Computed values

Q: What does GLLB-SC give for sphalerite-type cadmium(II) selenide (-1% (001) biaxial strain)?
A: The direction-averaged hole mass m_h (harmonic mean) is 0.233 m0.
In experiments on unstrained CdSe (P63mc), the hole mass is 0.6 m_e (density-of-states).

Task: estimate the PBEsol result for NaLi₂F₃ in Immm.
Answer: direction-averaged hole mass m_h (harmonic mean) 2.236 m0, Hill shear modulus 37.21 GPa, E_VRH 93.08 GPa, highest zone-center phonon frequency of the computed cell 437.3 cm⁻¹, ν_VRH 0.251 and longitudinal wave velocity of the polycrystalline aggregate 6.428 km/s